First-principles data

dissociation of adsorbed CH3CHO into adsorbed CH3CO and H on Ru(10-15) by rev-vdW-DF2 (remark: this method missed its lab check) → energy barrier for the surface reaction from the adsorbed initial state 0.15 eV, transition-state level on the energy profile, with the gas-phase reactant as zero -1.62 eV
oxidation of the Si–Si bond in the silicon cluster model SiH2(OH)–SiH(SiH3)2 by aqueous peracetic acid, 3 further explicit waters, etchant at 1 mol/L, an alternative to the lowest path found, multistep oxidation by ωB97M-V/SMD//B3LYP-D4 (remark: this method missed its lab check) → largest free energy barrier at 25 °C measured from the reactants or any preceding minimum 82.7 kJ/mol
a-SiO2 surface, OH coverage 4.1 nm⁻², etch step (*O)3Si(OH) + HF(g) + NH3(g) → (*O)3SiF + H2O(g) + NH3(g) (HF replacing OH, with NH3 as the proton's relay), at a site where one Si atom starts bonded to O at 1.59, O at 1.61, O at 1.64, O at 1.65 Å, 1.45 nm² cell by r²SCAN+rVV10 (remark: one patch of a glass that a learned potential made; one site of one small amorphous model; the surface is metastable, as it has a lower form) → zero-point contribution to E_coads of both molecules before reaction 0.17 eV, zero-point energy correction to the reaction energy, from separated reactants to separated products 0.00 eV
face-centered cubic aluminum, migration of the Ag_Al–V_Al pair, path: the lowest for long-range travel by RPBE → migration barrier 0.60 eV
a-HfO2, reaction Hf-O + CH3OH → Hf-OCH3 + H-O of one molecule with one Hf-O bond, at one 2.2 Å bond picked as typical, with the attacked Hf bonded to 8 O, and the leaving O to 3 Hf at angles of 103° and 144° to the bond by r²SCAN+rVV10 (remark: this method missed its lab check on reaction energies; a learned potential made the glass; other bonds change too; the search is unsure in glasses with a metal; the attacked bond doesn't fully break) → ΔG_rxn (25 °C, each gas at 1 bar) 3.87 eV, ΔG_rxn (400 °C, each gas at 1 bar) 4.65 eV, ΔG_rxn (900 °C, each gas at 1 bar) 5.66 eV
zircon-type hafnium silicate, complex of P at the Si position and a H interstitial defect, in its lowest form at each charge by HSE06 (remark: the pair may not be bound; not checked against measurements) → Ω_rel for q = +2 with E_F at the valence-band maximum 1.2 Å³, V_rel (q = +2, E_F = CBM) 9.1 Å³, rate of change of the formation energy with equibiaxial tensile strain in (001), charge +2, Fermi level at the top of the valence band -57 meV/%, rate of change of the formation energy with uniaxial-stress tensile strain along [100], q = +2, Fermi energy at the valence band edge, lowest value over orientations -59 meV/%, strain coefficient of the formation energy (tension positive) for uniaxial loading along [100] with free lateral relaxation, most positive over orientations, charge +2, Fermi level at E_V 5 meV/%
amorphous InGaZnO4 of low density (5.53 g/cm³), O atom (bonded to 2 In and 1 Zn; 3.08 Å from the defect) at an O vacancy holding one H (charge +1; as H on metal; the missing O was bonded to 3 In and 1 Ga; nearest metals Ga at 1.9 Å, In at 2.2 Å, In at 2.4 Å, In at 2.6 Å and Zn at 3.3 Å) by LAK on r²SCAN geometries (remark: such values missed their lab check; a learned potential made the glass; includes a lasting rearrangement of the glass) → ¹⁷O quadrupole coupling C_Q (eQV_zz/h) 3.90 MHz
SrNi2Sb2 [I4/mmm], r2SCAN structure by r²SCAN + Boltzmann transport with a constant mean free path (remark: this method missed its lab check) → normal Hall coefficient at 295 K (low field along a, negative for n-type conduction) 2.16 ×10⁻¹⁰ m³/C, R_H (ordinary, B → 0, B ∥ c, T = 295 K, negative if electron-like) -0.241 ×10⁻¹⁰ m³/C, direction-averaged ordinary low-field Hall coefficient R_H at 295 K (negative for electrons) 1.36 ×10⁻¹⁰ m³/C
Hf–Ir pair (neutral atoms, isolated), lowest electronic state found, relative to the separate atoms by scalar-relativistic Hartree-Fock (remark: not checked against measurements) → potential energy of interaction with the atoms 0.45 Å apart 7335.9 eV, potential energy of interaction with the atoms 0.5 Å apart 5153.4 eV, potential energy of interaction with the atoms 0.6 Å apart 2601.0 eV, potential energy of interaction with the atoms 0.7 Å apart 1405.4 eV, potential energy of interaction with the atoms 0.8 Å apart 795.0 eV, potential energy of interaction with the atoms 0.9 Å apart 461.8 eV
monoclinic P21/c ZrO2 with 3.12% cation-site Mg doping and 1.56% of O sites vacant for charge compensation, clamped to the polar phase's (111) plane at +2% biaxial strain, in its own lowest orientation, one quasi-random Zr31MgO63 cell by r²SCAN (remark: not checked against measurements) → smallest of the three pseudocubic lattice parameters 4.990 Å, median of the three pseudocubic lattice parameters 5.156 Å, maximum pseudocubic lattice parameter 5.340 Å
m-phase HfO2 (P21/c) containing aluminum at 3.12% and vanadium at 3.12% of all cations, stress-free, one quasi-random Hf30AlVO64 cell by HSE06 (remark: not checked against measurements) → smallest of the three pseudocubic lattice parameters 5.112 Å, median of the three pseudocubic lattice parameters 5.127 Å, maximum pseudocubic lattice parameter 5.318 Å
amorphous indium gallium zinc oxide with an atomic ratio of In:Ga:Zn = 2:1:1, O atom (bonded to 3 In and 1 Zn; 3.44 Å from the defect) at an O vacancy (charge 0; the missing O was bonded to 2 In, 1 Ga and 1 Zn; nearest metals Zn at 1.4 Å, In at 2.3 Å, In at 2.4 Å, Ga at 2.4 Å and Zn at 3.5 Å) by r²SCAN (remark: such values missed their lab check; a learned potential made the glass; it may ionize in a larger cell) → ¹⁷O quadrupole coupling C_Q (eQV_zz/h) 2.19 MHz, electric-field-gradient (EFG) asymmetry η 0.18
aqueous complexation reaction Co(C2H3O2)(H2O)5⁺ + C2H3O2⁻ = Co(C2H3O2)2(H2O)4⁰ + H2O, ligand, in any protonation state: acetate by ωB97M-V/C-PCM//B3LYP-D4 with no outer waters (remark: the same calculation in ωB97M-V/SMD missed its lab check) → log10 of the complex formation constant at 25 °C 9.0
zincblende SiGe, N at the Si position, an ordered alloy, charge 0, spin 1/2, about Td symmetry by PBEsol on HSE06 geometries → sum of Ge atomic spin populations 0.55 electrons, sum of N atomic spin populations 0.09 electrons, sum of Si atomic spin populations 0.36 electrons
HZO (HfZrO4) [Pc, No. 7], Hf vacancy, polar orthorhombic phase, Hf and Zr in alternate (001) planes, charge -2, atom: Hf with 6 O at 2.01 to 2.22 Å, 3.9 Å from the defect by HSE06 ΔSCF on r²SCAN geometries (remark: such values missed their lab check, which had only other elements; the frozen core may make Hf's shifts 10 to 20% too large) → binding-energy shift of the Hf 4f photoemission peak from its position in the defect-free material -0.12 eV
rhodium aluminide (RhAl) [Pm-3m, No. 221], N interstitial defect by RPBE + defect scattering theory (remark: not checked against measurements; another form has nearly the same energy) → Δρ_0/c in the dilute limit 35.4 μΩ cm per at.%
the gas-phase reaction AgCl(NMe3) → AgCl + NMe3 by ωB97M-V//PBE0-D3(BJ) (remark: not checked against measurements) → bond-breaking enthalpy at 298 K 123.1 kJ/mol, reaction Gibbs energy, Δ_rG, at T = 298 K and p = 1 bar 78 kJ/mol, reaction Gibbs energy, Δ_rG, at T = 500 K and p = 1 bar 46 kJ/mol, reaction Gibbs energy, Δ_rG, at T = 700 K and p = 1 bar 14 kJ/mol
clean Ge0.875Sn0.125(001)-(2×1), coherently strained to the Ge lattice constant (−1.9%), reaction GeH4(g) → GeH3* + H* (dissociative adsorption) at the two atoms of one dimer (bare Ge and bare Ge), 2.56 nm² cell by r²SCAN+rVV10 (remark: this method missed its lab check on barriers; one random arrangement of the alloy) → activation energy from the adsorbed state 0.61 eV, E_TS − E(separated reactants) 0.23 eV, reverse barrier 1.87 eV, overall energy barrier (largest rise from any state to a later one) 0.61 eV
surface-bound (CH3)3CN on silicon-terminated Mo5Si3(110) by optB88-vdW//rev-vdW-DF2 (remark: the same calculation in rev-vdW-DF2 missed its lab check) → formation energy relative to CH4(g), NH3(g) and H2(g) 1.35 eV
third intermediate in the aqueous cleavage of the Y-O bond of Y(OH)F(H2O)-OY(OH)2(H2O) (a cluster model of Y2O3) by H3PO4, 3 further explicit waters, etchant at 1 mol/L, a path on which the metal first binds the new group; at this point: with the bond whole and a new group other than water on the metal by B3LYP-D4/C-PCM → length of the Y–O bond to the leaving group 2.564 Å
β-Ga2O3 [C2/m], Zr on Ga's site, octahedral Ga site, charge +1, no free-carrier scattering, averaged over directions by PBEsol (partly with r²SCAN force constants) + T-matrix and Boltzmann transport (remark: the same calculation in r2SCAN missed its lab check on dopants that give free carriers; the defect's scattering is probably a little low) → κ_lat(300 K) at a defect concentration of 1×10¹⁷ cm⁻³ 17.0 W/m-K, phonon heat conductivity for 1 × 10¹⁸ defects per cubic centimetre at room temperature 16.9 W/m-K, lattice thermal conductivity at room temperature for a defect concentration of 1 × 10¹⁹ cm⁻³ 16.6 W/m-K, lattice contribution to the thermal conductivity at room temperature with 1 × 10²⁰ defects per cm³ 14.5 W/m-K, κ_L at room temperature with 1 × 10²¹ defects/cm³ 9.21 W/m-K
Cu [Fm-3m], Ru-N pair (Ru on Cu's site and interstitial N), 108-site supercell by PBEsol on rescaled r²SCAN geometries (remark: not checked against measurements) → binding energy (most stable structure identified, positive for attraction and negative for repulsion) 0.640 eV
initially adsorbate-free W(110) slab with H added at an areal density of 14.2 nm⁻², recoil ejection of W from the surface, kick along the outward normal to the W atom, which has 10 W-W and 3 W-H bonds to the surface and lies 1.10 Å below the highest atom, 0.85 nm² cell at 0 K by r²SCAN molecular dynamics (remark: not checked against measurements; the free atom's calculated spin isn't the real one's) → estimated outward translational energy of the desorbed W atom after a recoil of 11.39 eV 0.25 eV, estimated outward translational energy of the desorbed W atom after a recoil of 14.3 eV 3.59 eV
hydroxylated tetragonal SrTiO3(001), SrO-ended, with 3.3 OH that bridge two Sr and 3.3 lattice OH per nm², etch step *Sr + *OH + HBr(g) → *Sr-Br + H2O(g) (HBr turning OH into H2O, with its Br going to Sr), 1.21 nm² cell by RPBE//r²SCAN+rVV10 (remark: not checked against measurements; no saddle was found; the surface is metastable, as it has a lower form) → overall activation energy with desorption included, taken as the largest climb from any state to a later one 0.29 eV
diamond cubic Si [Fd-3m], Zn on Si's site next to interstitial Fe, charge 0, spin 2, about Cs symmetry, nucleus: Si with 3 Si at 2.35 to 2.39 Å, 1 Zn at 2.47 Å and 1 Fe at 2.56 Å, 2.56 Å from the atom with the most spin, mean of 2 alike by HSE06 (remark: the isotropic part lacks core polarization) → smallest-magnitude principal value of the ²⁹Si hyperfine tensor -11.5 MHz, ²⁹Si hyperfine parameter A_2 (principal values ordered by magnitude) -12.0 MHz, silicon-29 hyperfine interaction along the principal axis of strongest coupling -23.4 MHz
bare Co(0001), ordered monolayer of the thiol C11H24OS (R-SH → RS* + ½ H2, R = 11-hydroxyundecyl), 5.44 molecules per nm², 2 per cell by optB88-vdW on rev-vdW-DF2 geometries (remark: not checked against measurements) → per-molecule reaction energy ΔE_r (from the uncoated surface and gaseous reactant, ΔE_r < 0 favorable) -3.01 eV
tantalum (Ta) [Im-3m, No. 229], C–vacancy complex, C next to 6 Ta, including the vacancy's formation, C taken from diamond by RPBE on rescaled r²SCAN geometries (remark: not checked against measurements) → dissolution energy neglecting zero-point vibrations 1.39 eV
gaseous SnBrI, name: bromoiodotin by r²SCAN-D4//ωB97X-D3(BJ) (remark: not checked against measurements; probably a little low, as the bonds to iodine come out too short) → vertical first electron affinity 1.59 eV, vertical detachment energy of the anion 1.88 eV
SrTiO3 (perovskite, 4 f.u. cell, 1 Zr in place of Ti), (001) film clamped to the lattice of LaNiO3, space group P4, pseudocubic axes a ≤ b, single domain at 0 K and fixed strain by r²SCAN+rVV10 with PBEsol's Born charges and ε∞ (remark: this method missed its lab check; for one orientation of the dopants; the cell is polar, so this may be a frozen ferroelectric's response; r2SCAN+rVV10 missed a lab check of how strain shifts anatase's soft mode; omits the quantum motion that keeps real SrTiO3 non-polar) → P_ind normal to the film (E = 1 MV/cm, softer sense) 3.79 μC cm⁻², stored energy density at an out-of-plane field of 1 MV/cm in the softer direction 1.91 J/cm³
the reaction MoO2Cl2* + SiCl3* → MoO2Cl* + SiCl4* on Si-terminated tetragonal MoSi2(112) by harmonic transition-state theory on optB88-vdW//rev-vdW-DF2 (remark: the same calculation in rev-vdW-DF2 missed its lab check on barriers; further bonds break past the saddle) → log10(k_f/s⁻¹) at 200 °C, per site at unit coverages -4.9, log10(k_f/s⁻¹) at 300 °C, per site at unit coverages -1.9, log10(k_f/s⁻¹) at 400 °C, per site at unit coverages 0.2
reaction Al(Me-amd)(C2H5)2* → Al(C2H5)2* + Me-amd* on Al-terminated RuAl(100), Me-amd: N,N'-dimethylacetamidinate by harmonic transition-state theory on rev-vdW-DF2 (remark: this method missed its lab check on barriers) → log10 k_f(200 °C) in s⁻¹ 6.7, log10 k_f(300 °C) in s⁻¹ 7.9, log10 k_f(400 °C) in s⁻¹ 8.7, log10 of the reverse rate constant in s⁻¹ at 300 °C, per site at unit coverages 7.3, log10 of the reaction probability per gas-surface collision at 300 °C 0.0
an isolated pair of neutral Si and Ni atoms, lowest electronic state found, relative to the separate atoms by scalar-relativistic MP2 (remark: not checked against measurements; far from CCSD(T), as second order isn't enough) → potential energy of interaction with the atoms 1.3 Å apart 8.308 eV, potential energy of interaction with the atoms 1.4 Å apart 2.675 eV, potential energy of interaction with the atoms 1.5 Å apart -1.129 eV, potential energy of interaction with the atoms 1.6 Å apart -3.671 eV, potential energy of interaction with the atoms 1.8 Å apart -6.276 eV